{"compound": "reaction Ru(C6H6)(chd)* → Ru(cyclo[CCHCHCHCHCH])(chd)* + H* on Ru(0001) precovered with 7.5 NH per nm²", "system": "1.59 nm² cell, chd: 1,3-cyclohexadiene", "method": "optB88-vdW//rev-vdW-DF2", "remark": "the same calculation in rev-vdW-DF2 missed its lab check on clean surfaces' barriers; it binds differently on the clean surface", "energy of the transition state less that on the clean surface, both relative to the gas [eV]": 0.95}
{"compound": "reaction MoO2(acac)2* → MoO(acac)2* + O* on Mo(110) precovered with 9.1 H per nm²", "system": "1.75 nm² cell, acac: acetylacetonate", "method": "r2SCAN+rVV10//rev-vdW-DF2", "remark": "the same calculation in rev-vdW-DF2 missed its lab check on clean surfaces' barriers; the barrier may be too high, as the path starts above the reactants' lowest state; only an estimate, as no saddle converged; it binds differently on the clean surface", "energy of the transition state less that on the clean surface, both relative to the gas [eV]": 0.88}